formula & symmetry & case & theory & remark & result \\
\hline
In7NP6 & Imm2, No. 44 & - & DFT-r2SCAN & - & calculated occupied-unoccupied gap 0.108 eV \\
ordered In0.5Ga0.5P & R-3m, No. 166 & - & AM05 & - & calculated occupied-unoccupied gap 0.000 eV \\
In5Al3As8 & Cm & neutral As vacancy (site 5 of 8), 32-atom cell & HLE17 & - & calculated occupied-unoccupied gap 0.000 eV \\
Sc2ZnVO6 & P1, No. 1 & F_{O} (site 3 of 6), 1 in every 18 substituted & DFT-r2SCAN & - & calculated occupied-unoccupied gap 0.285 eV \\
β-TaNO & P21/c & Zn substituting for Ta, 1 in 8 & DFT-r2SCAN & - & calculated occupied-unoccupied gap 0.687 eV \\
In4Al3P2As5 & Cm, No. 8 & neutral v_{Al} (next to 1 As and 3 P), 56-atom simulation cell & DFT (LDA) & - & calculated occupied-unoccupied gap 0.000 eV \\
hexagonal perovskite Ba3LaRu2O9 & - & Rh_{Ru}, 1 in every 4 substituted & DFT-HSE06 & doubtful & calculated occupied-unoccupied gap 0.631 eV \\
Ga2B2P3Sb & P1 & Si substituting for P (site 2 of 6), 1 in 12 & PBEsol+D3(BJ) & - & calculated occupied-unoccupied gap 0.000 eV \\
FrVTe2 & C2/c & Cs substituting for Fr, 12.5% Cs & r²SCAN+D3(BJ)-ATM & - & calculated occupied-unoccupied gap 0.129 eV \\
2H-WTe2 & P63/mmc & Pb substituting for W, 1 in 8 & DFT-HSE06 & doubtful: a hybrid seldom loses a moment, so this one has probably kept a false state from its start & calculated occupied-unoccupied gap 0.000 eV; cell spin magnetic moment 0.000 μB; largest on-site spin moment 0.000 μB \\
InGa3AsSb3 & Pmm2 & neutral As vacancy, 32-atom cell & DFT-HSE06 & - & calculated occupied-unoccupied gap 0.000 eV \\
Pb4Sn3S7 & R3m, No. 160 & Bi_{Pb} (site 2 of 4), Bi doping level: 6.25% & DFT-r2SCAN & - & calculated occupied-unoccupied gap 0.000 eV \\
ordered GaAs0.5Sb0.5 & Cm, No. 8 & - & DFT-HSE06 & - & calculated occupied-unoccupied gap 0.153 eV \\
ordered Sn0.25Ge0.75S0.5Te0.5 & Pm, No. 6 & Sb_{Ge} (next to 1 S), 1 in every 12 substituted & DFT-HSE06 & - & calculated occupied-unoccupied gap 0.000 eV \\
B5N3PAs & Imm2, No. 44 & Se_{P}, 1 in every 5 substituted & r²SCAN+SOC & - & calculated occupied-unoccupied gap 0.000 eV \\
Ge5Si7 & P2, No. 3 & neutral v_{Si} (site 3 of 5), 48-atom simulation cell & DFT-HSE06 & - & calculated occupied-unoccupied gap 0.000 eV \\
In6AlP5Sb2 & R3m, No. 160 & - & DFT (LDA) & - & calculated occupied-unoccupied gap 0.000 eV \\
ordered Ga0.625Al0.375As0.75Sb0.25 & Pm, No. 6 & neutral v_{As} (site 6 of 6), 32-atom simulation cell & DFT (LDA) & - & calculated occupied-unoccupied gap 0.000 eV \\
ordered Cd0.4Hg0.6Se0.4Te0.6 & Cm, No. 8 & neutral Se_{Te} (next to 1 Cd and 3 Hg), 30-atom simulation cell & DFT-HSE06 & - & calculated occupied-unoccupied gap 0.081 eV \\
ordered Sn0.4375Ge0.5625 & P1, No. 1 & Sb_{Ge} (site 9 of 9), 1 in every 18 substituted & DFT-HSE06 & doubtful: the cell isn't fully relaxed & calculated occupied-unoccupied gap 0.000 eV \\
SiC2N4 & Pn-3m, No. 224 & Ga_{C}, 1 in every 16 substituted & DFT-r2SCAN & doubtful: the run may have ended in a false, metastable or unconverged electronic or spin state & calculated occupied-unoccupied gap 0.000 eV \\
InAl5Sb6 & P3m1, No. 156 & Pb_{In}, 1 in every 4 substituted & r²SCAN+rVV10 & doubtful: the moment doesn't fit the electron count, so bands are partly filled on this k-mesh & calculated occupied-unoccupied gap 0.000 eV \\
KNa2AsI6 & R3, No. 146 & Ge_{As}, 1 in every 4 substituted & LC-ωPBE & - & calculated occupied-unoccupied gap 4.940 eV; cell spin magnetic moment 1 μB; largest on-site spin moment 0.171 μB \\
ordered Rb2K0.5Na0.5Sb & P-6m2, No. 187 & - & WC & - & calculated occupied-unoccupied gap 0.173 eV \\